Li3AlGa2O6 (C2/m) by PBE → bulk elastic modulus 129 GPa
FePt2Ni (Pmmm), (110) surface, 8.6 Å thick by PBE → net magnetization 1.1 μB/atom
InAlP2 (P-4m2), neutral Vac_{In}, 32-atom simulation cell, with respect to the elemental phases by RPBE (remark: doubtful: it includes the strain energy of another functional's geometry) → formation energy 3.6 eV
Sb2Te3 (Immm), (010) surface, 9.4 Å thick by LDA (remark: doubtful: it includes the strain energy of another functional's geometry) → surface energy σ 0.4 J m-2
W4S5Se3 (Pm), neutral Vac_{W} (site 2 of 4), 24-atom simulation cell, with respect to the elemental phases by SevenNet-0+D3(BJ) (machine-learned potential) → formation energy 3.1 eV
Li3Sb (P63/mmc), (11-20) surface, 9.1 Å film by PBE+D3 (remark: doubtful: it includes the strain energy of another functional's geometry) → surface energy σ 0.8 J m-2
TiVO4 (I-4m2), (100) surface, 7.5 Å thick by PBE → density of states within about 0.2 eV of the Fermi energy 0.362 states/eV per atom, electron spin polarization in an energy window around EF 71.52 %, maximum atom-resolved spin moment 0.773 μ_B
fluorite-type PtIn2, (111) surface, 14.9 Å thick by revPBE → density of states within about 0.2 eV of the Fermi energy 0.467 states/eV per atom
BiCuSeO (P4/nmm), (100) surface, 7.7 Å thick by HSE06 → electron affinity (EA) 3.4 eV
ScBiSSeTe, freestanding sheet by r²SCAN (remark: doubtful: it includes the strain energy of another functional's geometry) → formation enthalpy -1.0 eV atom⁻¹
CdHgSTe (R3m), (11-20) surface, 8.9 Å thick by HSE06+D3(BJ)-ATM → computed bandgap 1.7 eV
zinc-blende SiGe by rSCAN → arithmetic mean of the Voigt and Reuss shear moduli 63.58 GPa, Hill-averaged Young's modulus 152.8 GPa, ΔH_mix from the Fd-3m end members Si and Ge 24.29 meV atom⁻¹, Hill-averaged Poisson ratio 0.202, polycrystalline longitudinal sound velocity 6.603 km/s, S-wave velocity of the polycrystalline material 4.036 km/s
GaAl2As3 (Imm2), (100) surface, 10.2 Å thick by PBE+D3(BJ) → electron affinity (EA) 4.4 eV
Ti3TaAl8 (Cm) by PET-OMAD-S (machine-learned potential) → volume 16 Å³ per atom
TaW2Mo2N5 (P-6m2) by r²SCAN → density of states within about 0.4 eV of the Fermi energy 0.479 states/eV per atom
Ti3W3Al2C4 (P-3m1) by PET-OMat-S (machine-learned potential) → arithmetic mean of the Voigt and Reuss shear moduli 121.3 GPa, Hill-averaged Young's modulus 299.0 GPa, elastic constant C11 331.8 GPa, elastic constant C12 97.17 GPa, elastic constant C13 118.7 GPa, elastic constant C33 344.0 GPa
TaNbC2 (P-6m2), (11-20) surface, 7.5 Å thick by r²SCAN (remark: doubtful: it includes the strain energy of another functional's geometry) → surface energy σ 2.7 J m-2
NiCu, (001)-oriented film, ~8 Å slab cut parallel to {311} of the cubic parent structure, with Mn occupying the outermost Cu sites by LDA → mean nearest-neighbor separation 2.378 Å, vertical height h between the lowest and highest atoms 7.114 Å, nearest-neighbor distance between a substituted site and the rest of the film 2.358 Å
α-WSi2, (100) surface, 4.8 Å thick by WC → work function Φ 5.0 eV; vs observed: WSi2 (I4/mmm): work function 4.7 eV (300 K)
Ta2Ga3 (P4/m), (100) surface, 15.8 Å thick by PBEsol → computed bandgap 0.0 eV
Zn2SnGeO6 (R3) by SevenNet-l3i5 (machine-learned potential) → elastic constant C44 15.81 GPa, Hill-averaged Poisson ratio 0.386
NaBiF4 (R-3m), (11-20) surface, 6.0 Å thick by PBE → electron affinity (EA) 2.5 eV
wurtzite BP, (10-10) surface, 13.9 Å thick by RPBE → E_vac − E_VBM 4.9 eV
HfSi2GeO8 (P-1) by PBE → electron effective mass m* 0.41 m_0